Calculated properties

1. Ru(chd)(CO)$_3$* → Ru(cyclo[CH$_2$CHCHCHCHCH])(CO)$_3$* + H* (chd = 1,3-cyclohexadiene) on Ru(10-15) with a preadsorbed CO layer of 5.9 per nm², 1.69 nm² cell, chd: 1,3-cyclohexadiene: optB88-vdW//rev-vdW-DF2 (remark: the same calculation in rev-vdW-DF2 missed its lab check on clean surfaces' barriers; the barrier may be far too high, as the path may not begin at the reactant's lowest pose; the clean surface was searched harder than the layer; it binds differently on the clean surface; the clean surface's cell may differ in width) transition-state destabilization relative to the clean surface, both energies referenced to the gas (positive = less stable) 0.81 eV
2. reaction Rh(C2H4)2(Cp)* → Rh(cyclo[CCHCHCHCH])(C2H4)2* + H* on Rh(211) precovered with 7.3 CO per nm², in-plane cell area 1.78 nm²: optB88-vdW//rev-vdW-DF2 (remark: the same calculation in rev-vdW-DF2 missed its lab check on clean surfaces' barriers; the clean surface was searched harder than the layer; the clean surface's value is doubtful) transition-state destabilization relative to the clean surface, both energies referenced to the gas (positive = less stable) 1.45 eV
3. reaction Ir(C2H4)2(acac)* → Ir(C2H4)(acac)* + C2H4* on Ir(111) precovered with 2.5 acac per nm², 1.61 nm² cell, acac: acetylacetonate: r2SCAN+rVV10//rev-vdW-DF2 (remark: the same calculation in rev-vdW-DF2 missed its lab check on clean surfaces' barriers; the barrier may be far too high, as the path may not begin at the reactant's lowest pose; it binds differently on the clean surface; the clean surface's value is doubtful) transition-state destabilization relative to the clean surface, both energies referenced to the gas (positive = less stable) 2.84 eV
4. Si$_2$Cl$_6$(ads) → SiCl$_2$SiCl$_3$(ads) + Cl(ads) on TiSi$_2$(111) (C54 phase, Si termination, I precoverage 5.1 nm⁻²), in-plane cell area 1.36 nm²: RPBE//rev-vdW-DF2 (remark: the layer rearranges into a higher form than its reference, and a lower one may exist; only an estimate, as no saddle converged; it binds differently on the clean surface) transition-state destabilization relative to the clean surface, both energies referenced to the gas (positive = less stable) 2.75 eV
5. dissociation of adsorbed SiH$_3$N(CH$_3$)$_2$ into SiH$_2$N(CH$_3$)$_2$* and H* on Si-terminated WSi$_2$(112) (tetragonal phase) bearing 4.0 N(CH$_3$)$_2$ per nm², in-plane cell area 1.24 nm²: optB88-vdW//rev-vdW-DF2 (remark: the same calculation in rev-vdW-DF2 missed its lab check on clean surfaces' barriers; it binds differently on the clean surface) transition-state destabilization relative to the clean surface, both energies referenced to the gas (positive = less stable) 1.75 eV
6. scission of SiH$_3$N(CH$_3$)$_2$* into N(CH$_3$)$_2$* and SiH$_3$* on Si-terminated MoSi$_2$ (112) in its tetragonal form, precovered with 8.1 CO per nm², in-plane cell area 1.24 nm²: rev-vdW-DF2 (remark: this method missed its lab check on clean surfaces' barriers; the layer has a lower arrangement that the search missed; the surface itself rearranges; counts from the reactant's rearranged layer; the top may be too high, as its layer is in a higher form than the reactant's; may include a further rebuilding of the surface; it binds differently on the clean surface) transition-state destabilization relative to the clean surface, both energies referenced to the gas (positive = less stable) 2.76 eV
7. HCOOH* → HCOO* + H* on Mo(321) precovered with 3.0 (CH$_3$)$_3$CN/nm², in-plane cell area 1.67 nm²: rev-vdW-DF2 (remark: this method missed its lab check on clean surfaces' barriers; the layer has a lower arrangement that the search missed; counts from the reactant's rearranged layer; the search may have missed a lower arrangement of the layer; the clean surface's cell may differ in width) transition-state destabilization relative to the clean surface, both energies referenced to the gas (positive = less stable) 0.18 eV
8. reaction Al(CH3)3* → Al(CH3)2* + CH3* on Al/Sc-terminated Al3Sc(111) precovered with 2.5 (MeCp) per nm², in-plane cell area 2.03 nm²: RPBE//rev-vdW-DF2 (remark: the surface itself rearranges; the layer rearranges into a higher form than its reference, and a lower one may exist; may include a further rebuilding of the surface; it binds differently on the clean surface; the clean surface's cell may differ in width) transition-state destabilization relative to the clean surface, both energies referenced to the gas (positive = less stable) 1.43 eV
9. SiH$_3$CH$_3$* → SiH$_2$CH$_3$* + H*, Co/Si-terminated CoSi(100), 3.2 Me-amd nm⁻² precoverage, 1.56 nm² cell, Me-amd: N,N'-dimethylacetamidinate: optB88-vdW//rev-vdW-DF2 (remark: the same calculation in rev-vdW-DF2 missed its lab check on clean surfaces' barriers; the layer has a lower arrangement that the search missed; the clean surface's cell may differ in width) transition-state destabilization relative to the clean surface, both energies referenced to the gas (positive = less stable) 1.08 eV